Computed values

r²SCAN+rVV10 gives NbIO6 (P312) a net moment of 0.00 μB/atom.
r2SCAN predicts that rhombohedral KAcO2 (R-3m) has a net moment of 0.00 μB/atom.
PBEsol predicts that BaGeSi3O9 (P-6c2) has a net moment of 0.00 μB/atom.
r²SCAN+rVV10 predicts that Na3BiS4 (P-421c) has a net moment of 0.00 μB/atom.
HSE06+D3 gives tetragonal LiMgBN2 (P4/nmm) a net moment of 0.00 μB/atom.
r2SCAN predicts that trigonal MgB2H2F6 (P-3) has a net moment of 0.00 μB/atom.
HSE06+D3 gives SnO2 (P42/nmc) a net moment of 0.00 μB/atom.
PBE gives hexagonal BaAuGe (P6_3/mmc) a net moment of 0.00 μB/atom.